Simulation summary

Formula & Symmetry & Theory & Result \\
\hline
VO & Pmmn, #59 & r2SCAN+U & 0 K compliance matrix element S$_{11}$ 3.84 1/TPa; 0 K compliance matrix element S$_{22}$ 2.53 1/TPa; 0 K compliance matrix element S$_{33}$ 5.02 1/TPa; 0 K compliance matrix element S$_{12}$ -0.21 1/TPa; 0 K compliance matrix element S$_{13}$ -2.30 1/TPa; 0 K compliance matrix element S$_{23}$ -0.28 1/TPa \\
Cu2BeGeS4 & I-42m & r2SCAN & sum of the 0 K compliance matrix elements S$_{11}$ and S$_{12}$ 8.51 1/TPa; 0 K compliance matrix element S$_{13}$ -4.51 1/TPa; 0 K compliance matrix element S$_{33}$ 12.7 1/TPa \\
HfTiN2 & P4/mmm & r2SCAN & sum of the 0 K compliance matrix elements S$_{11}$ and S$_{12}$ 1.54 1/TPa; 0 K compliance matrix element S$_{13}$ -0.32 1/TPa; 0 K compliance matrix element S$_{33}$ 1.84 1/TPa \\
YScO$_3$ & Ibca, #73 & r2SCAN & 0 K compliance matrix element S$_{11}$ 6.17 1/TPa; 0 K compliance matrix element S$_{22}$ 5.87 1/TPa; 0 K compliance matrix element S$_{33}$ 5.61 1/TPa; 0 K compliance matrix element S$_{12}$ -2.04 1/TPa; 0 K compliance matrix element S$_{13}$ -1.83 1/TPa; 0 K compliance matrix element S$_{23}$ -1.78 1/TPa \\
Ba$_2$SrTeO$_6$ & R$\bar{3}$, #148 & r2SCAN & sum of the 0 K compliance matrix elements S$_{11}$ and S$_{12}$ 5.86 1/TPa; 0 K compliance matrix element S$_{13}$ -2.85 1/TPa; 0 K compliance matrix element S$_{33}$ 9.07 1/TPa \\
Ti$_2$CN & P4/mmm, #123 & r2SCAN & sum of the 0 K compliance matrix elements S$_{11}$ and S$_{12}$ 1.59 1/TPa; 0 K compliance matrix element S$_{13}$ -0.37 1/TPa; 0 K compliance matrix element S$_{33}$ 1.95 1/TPa \\
hexagonal MnScO$_3$ & - & r2SCAN+U & sum of the 0 K compliance matrix elements S$_{11}$ and S$_{12}$ 3.19 1/TPa; 0 K compliance matrix element S$_{13}$ -1.06 1/TPa; 0 K compliance matrix element S$_{33}$ 3.37 1/TPa \\
α-PbO & P4/nmm & r2SCAN+rVV10 & sum of the 0 K compliance matrix elements S$_{11}$ and S$_{12}$ 8.51 1/TPa; 0 K compliance matrix element S$_{13}$ -6.96 1/TPa; 0 K compliance matrix element S$_{33}$ 55.9 1/TPa \\
Mg$_2$TiO$_4$ & P4$_1$22, #91 & r2SCAN & sum of the 0 K compliance matrix elements S$_{11}$ and S$_{12}$ 4.80 1/TPa; 0 K compliance matrix element S$_{13}$ -2.69 1/TPa; 0 K compliance matrix element S$_{33}$ 7.64 1/TPa \\
Fe$_3$Co$_3$Si$_2$ & R3m, #160 & r2SCAN & sum of the 0 K compliance matrix elements S$_{11}$ and S$_{12}$ 2.01 1/TPa; 0 K compliance matrix element S$_{13}$ -0.58 1/TPa; 0 K compliance matrix element S$_{33}$ 2.60 1/TPa \\
gamma-B & - & r2SCAN & 0 K compliance matrix element S$_{11}$ 1.64 1/TPa; 0 K compliance matrix element S$_{22}$ 1.89 1/TPa; 0 K compliance matrix element S$_{33}$ 2.27 1/TPa; 0 K compliance matrix element S$_{12}$ -0.20 1/TPa; 0 K compliance matrix element S$_{13}$ -0.09 1/TPa; 0 K compliance matrix element S$_{23}$ -0.30 1/TPa \\
Ta$_3$B$_2$ & P4/mbm, #127 & r2SCAN & sum of the 0 K compliance matrix elements S$_{11}$ and S$_{12}$ 1.72 1/TPa; 0 K compliance matrix element S$_{13}$ -0.52 1/TPa; 0 K compliance matrix element S$_{33}$ 2.36 1/TPa \\
perovskite YGaO$_3$ & Pnma, #62 & r2SCAN & 0 K compliance matrix element S$_{11}$ 4.72 1/TPa; 0 K compliance matrix element S$_{22}$ 5.09 1/TPa; 0 K compliance matrix element S$_{33}$ 4.31 1/TPa; 0 K compliance matrix element S$_{12}$ -1.83 1/TPa; 0 K compliance matrix element S$_{13}$ -1.27 1/TPa; 0 K compliance matrix element S$_{23}$ -1.39 1/TPa \\
1T-PtS$_2$ & - & r2SCAN+rVV10 & sum of the 0 K compliance matrix elements S$_{11}$ and S$_{12}$ 4.72 1/TPa; 0 K compliance matrix element S$_{13}$ -5.47 1/TPa; 0 K compliance matrix element S$_{33}$ 56.6 1/TPa \\
Mn$_3$Pd$_5$ & Cmmm, #65 & r2SCAN & 0 K compliance matrix element S$_{11}$ 12.1 1/TPa; 0 K compliance matrix element S$_{22}$ 9.40 1/TPa; 0 K compliance matrix element S$_{33}$ 9.25 1/TPa; 0 K compliance matrix element S$_{12}$ -5.41 1/TPa; 0 K compliance matrix element S$_{13}$ -5.10 1/TPa; 0 K compliance matrix element S$_{23}$ -1.41 1/TPa \\
Ca$_2$Ga$_2$O$_5$ & Ima2, #46 & r2SCAN & 0 K compliance matrix element S$_{11}$ 7.56 1/TPa; 0 K compliance matrix element S$_{22}$ 5.75 1/TPa; 0 K compliance matrix element S$_{33}$ 5.11 1/TPa; 0 K compliance matrix element S$_{12}$ -3.11 1/TPa; 0 K compliance matrix element S$_{13}$ -2.03 1/TPa; 0 K compliance matrix element S$_{23}$ -0.50 1/TPa \\